Simulation summary

MoPt3 (Pmmn); r2SCAN; computed band gap 0.00 eV
TiRhCoGe (R3m), -0.8% biaxial strain in the (0001) plane; PBEsol; volume 13.0 Å^3/atom